Computed values

r2SCAN run on Sn4Ga3CuBa2 (P-4m2, #115) finished: width of the photon-energy range with hyperbolic dispersion = 0.32 eV, mean ε2 over 800–2500 nm (interband only, no Drude term) = 24
r2SCAN run on Sn4Au2Pd2Sr3 (Immm, #71) finished: width of the photon-energy range with hyperbolic dispersion = 0.00 eV, mean ε2 over 800–2500 nm (interband only, no Drude term) = 27
r2SCAN run on AlPd4Sc3 (I4/mmm, #139) finished: width of the photon-energy range with hyperbolic dispersion = 0.00 eV, mean ε2 over 800–2500 nm (interband only, no Drude term) = 31
r2SCAN run on La2NiAu3Sn4 (P-4m2) finished: width of the photon-energy range with hyperbolic dispersion = 0.00 eV, mean ε2 over 800–2500 nm (interband only, no Drude term) = 28
r2SCAN run on Co3ZrB2 (P6/mmm, #191) finished: width of the photon-energy range with hyperbolic dispersion = 0.00 eV, mean ε2 over 800–2500 nm (interband only, no Drude term) = 35
r2SCAN run on AlZn7 (I4/mmm, #139) finished: width of the photon-energy range with hyperbolic dispersion = 0.00 eV, mean ε2 over 800–2500 nm (interband only, no Drude term) = 29
r2SCAN run on GaAg3La (Cmcm, #63) finished: width of the photon-energy range with hyperbolic dispersion = 0.00 eV, mean ε2 over 800–2500 nm (interband only, no Drude term) = 43
r2SCAN run on SrPd3Ga4 (P4/mmm) finished: width of the photon-energy range with hyperbolic dispersion = 0.00 eV, mean ε2 over 800–2500 nm (interband only, no Drude term) = 36
r2SCAN run on Sn4Mg (P21/c, #14) finished: width of the photon-energy range with hyperbolic dispersion = 0.00 eV, mean ε2 over 800–2500 nm (interband only, no Drude term) = 57
r2SCAN run on Zn4AgPt (C2/m, #12) finished: width of the photon-energy range with hyperbolic dispersion = 0.00 eV, mean ε2 over 800–2500 nm (interband only, no Drude term) = 38
r2SCAN run on Al6Zn2Ca (P4/mmm, #123) finished: width of the photon-energy range with hyperbolic dispersion = 0.00 eV, mean ε2 over 800–2500 nm (interband only, no Drude term) = 47
r2SCAN run on Ba2Pd4Si3 (Cmce) finished: width of the photon-energy range with hyperbolic dispersion = 0.00 eV, mean ε2 over 800–2500 nm (interband only, no Drude term) = 28
r2SCAN run on Zn2Cu4Sc3 (C2/m, #12) finished: width of the photon-energy range with hyperbolic dispersion = 0.00 eV, mean ε2 over 800–2500 nm (interband only, no Drude term) = 41
r2SCAN run on CaAg3Al (P63/mmc) finished: width of the photon-energy range with hyperbolic dispersion = 0.00 eV, mean ε2 over 800–2500 nm (interband only, no Drude term) = 45
r2SCAN run on ordered Hf0.5Zr0.5Nb7 (Cmmm, #65) finished: width of the photon-energy range with hyperbolic dispersion = 0.00 eV, mean ε2 over 800–2500 nm (interband only, no Drude term) = 43
r2SCAN run on D022 TaNi3 (I4/mmm) finished: width of the photon-energy range with hyperbolic dispersion = 0.00 eV, mean ε2 over 800–2500 nm (interband only, no Drude term) = 18
r2SCAN run on Y2CuAu (Amm2) finished: width of the photon-energy range with hyperbolic dispersion = 0.00 eV, mean ε2 over 800–2500 nm (interband only, no Drude term) = 41
r2SCAN run on ordered LaCu2In0.5Al1.5 (P-4m2, #115) finished: width of the photon-energy range with hyperbolic dispersion = 0.00 eV, mean ε2 over 800–2500 nm (interband only, no Drude term) = 30
r2SCAN run on ZnGa2Al9 (P4/mmm) finished: width of the photon-energy range with hyperbolic dispersion = 0.00 eV, mean ε2 over 800–2500 nm (interband only, no Drude term) = 58
r2SCAN run on Rh6TiMg5 (Cmmm, #65) finished: width of the photon-energy range with hyperbolic dispersion = 0.00 eV, mean ε2 over 800–2500 nm (interband only, no Drude term) = 26
r2SCAN run on PdSc6Se3S2 (C2/m) finished: width of the photon-energy range with hyperbolic dispersion = 0.00 eV, mean ε2 over 800–2500 nm (interband only, no Drude term) = 28
r2SCAN run on Ru (Fmm2, #42) finished: width of the photon-energy range with hyperbolic dispersion = 0.00 eV, mean ε2 over 800–2500 nm (interband only, no Drude term) = 62
r2SCAN run on Au3AgSr4 (Pmm2, #25) finished: width of the photon-energy range with hyperbolic dispersion = 0.00 eV, mean ε2 over 800–2500 nm (interband only, no Drude term) = 23
r2SCAN run on PtRh3Mg4 (I4/mmm, #139) finished: width of the photon-energy range with hyperbolic dispersion = 0.00 eV, mean ε2 over 800–2500 nm (interband only, no Drude term) = 20
r2SCAN run on Sc2NiPt2 (Immm) finished: width of the photon-energy range with hyperbolic dispersion = 0.00 eV, mean ε2 over 800–2500 nm (interband only, no Drude term) = 30
r2SCAN run on Mg3IrIn (P21/m) finished: width of the photon-energy range with hyperbolic dispersion = 0.00 eV, mean ε2 over 800–2500 nm (interband only, no Drude term) = 31
r2SCAN run on PtZrHf (P4/mmm, #123) finished: width of the photon-energy range with hyperbolic dispersion = 0.00 eV, mean ε2 over 800–2500 nm (interband only, no Drude term) = 32
r2SCAN run on Pd3SrSi2 (P6/mmm, #191) finished: width of the photon-energy range with hyperbolic dispersion = 0.00 eV, mean ε2 over 800–2500 nm (interband only, no Drude term) = 29
r2SCAN run on Ni3Te2 (Ibam, #72) finished: width of the photon-energy range with hyperbolic dispersion = 0.00 eV, mean ε2 over 800–2500 nm (interband only, no Drude term) = 39
r2SCAN run on Cu3Pt2La (Cmmm, #65) finished: width of the photon-energy range with hyperbolic dispersion = 0.00 eV, mean ε2 over 800–2500 nm (interband only, no Drude term) = 35
r2SCAN run on Li2Sb (P-62c, #190) finished: width of the photon-energy range with hyperbolic dispersion = 0.33 eV, mean ε2 over 800–2500 nm (interband only, no Drude term) = 12
r2SCAN run on Ag7Pd5Sr (Imm2, #44) finished: width of the photon-energy range with hyperbolic dispersion = 0.00 eV, mean ε2 over 800–2500 nm (interband only, no Drude term) = 37